DFT results

1. LiCo2O4 (#10), -0.75% uniaxial strain along [010]: PBE (remark: doubtful) N(E) within ~0.2 eV of EF 0.553 states/eV per atom, strain energy per atom 0.456 meV/atom
2. FeSe (#67): rev-vdW-DF2 longest Se bond length in the first coordination shell 2.331 Å
3. ZrWMo4N6 (P3m1), at 8 GPa: MS2 volume 10.1 Å^3/atom
4. ordered Hg0.25Cd0.75S0.5Te0.5 (#156): rev-vdW-DF2 volume 31.1 Å^3/atom
5. ordered CdSe0.2Te0.8 (#160): Stillinger-Weber (force field) (remark: without LO-TO splitting) ω_max(Γ) 234 cm^-1
6. Ba2ZrSnO6 (#225), +3.6% shear strain between [001] and [110]: r2SCAN frequency of the lowest Γ-point optical mode (negative values denote imaginary frequencies) 69.47 cm^-1, one-third of the trace of the high-frequency dielectric tensor 4.279, n_avg (long-wavelength limit, mean over directions) 2.069
7. rock-salt HfN (#225), at 10 GPa: CHGNet 0.3.0 (machine-learned potential) longitudinal sound velocity vl (polycrystalline) 4.769 km/s, aggregate shear-wave velocity VS 1.874 km/s, Debye characteristic temperature from elastic data 282.8 K [measured: HfN (B1, Fm-3m) at ambient pressure: Debye temperature 421 K (calorimetric, computed per mole of metal atoms, not per mole of all atoms, low-temperature specific heat)]
8. Mo4AlSe8 (#216): PBEsol volume 20.0 Å^3/atom
9. NaPO3 (R3m): rev-vdW-DF2 (remark: without LO-TO splitting) ω_max(Γ) 1207 cm^-1
10. Pb2InTaO6 (#123): LDA (remark: doubtful) electron effective mass 0.43 m₀
11. MnCoNi2 (#47): PBE longest Co bond length in the first coordination shell 2.556 Å
12. SnSeTe (#186), on the lattice of MoSeTe: PBE+D3(BJ) (remark: without LO-TO splitting) ω_max(Γ) 179 cm^-1
13. CuAu-I ordered In0.5Ga0.5As (#115): HSE06 theoretical band gap 0.67 eV [measured: In0.5Ga0.5As (alloy, F-43m): band gap 0.72 eV (polycrystal, 300 K, direct, n = 5e16 to 2.5e18 cm-3, photoconductivity)]
14. W2Sn2SeTe7 (P3m1): vdW-DF2 theoretical band gap 0.00 eV
15. YScTa2O8 (#8): SevenNet-0 (machine-learned potential) E_f -3.18 eV atom⁻¹
16. YNi4B (#191), +3.6% biaxial strain in the (10-10) plane: LDA N(E) within ~0.4 eV of EF 0.586 states/eV per atom, strain energy per atom 31.29 meV/atom, avg. in-plane stress (+ = tension) 11.35 GPa
17. karrooite (MgTi2O5), +2% biaxial strain in the (001) plane: PBE strain energy per atom 9.463 meV/atom, avg. in-plane stress (+ = tension) 6.599 GPa
18. VS2, ultrathin sheet: r2SCAN (remark: doubtful) N(E) within ~0.2 eV of EF 0.329 states/eV per atom, maximum spin magnetic moment on a single atom 0.791 μ_B
19. Sb2Te3, ultrathin sheet, -3% biaxial strain in its plane: PBE theoretical band gap 0.84 eV
20. Ti3SSe5 (#156): rev-vdW-DF2 mass per unit volume 5.014 g cm⁻³, mean nearest-neighbour (NN) spacing 2.524 Å, lattice parameter a 3.496 Å, lattice parameter c 17.85 Å, Ti-site bond length averaged over the 6 nearest neighbours 2.533 Å
21. Al4P3As (Amm2), +2.4% uniaxial strain along [010]: LDA mh* (harmonic average over directions) 0.320 m₀
22. WNbS3Te (#187), -2.4% uniaxial strain along [11-20]: PBE+D3(BJ) mean transverse strain ε_trans 0.566 %
23. RbCd2AsS (#119): PBE (remark: doubtful: the cell is unstable against strain in DFT) single-crystal elastic constant C11 49.82 GPa, single-crystal elastic constant C12 19.37 GPa, single-crystal elastic constant C13 16.62 GPa, single-crystal elastic constant C33 71.07 GPa, single-crystal elastic constant C44 -7.93 GPa
24. MoSSe (P-6m2): PBE+D3(BJ) mh* (harmonic average over directions) 0.789 m₀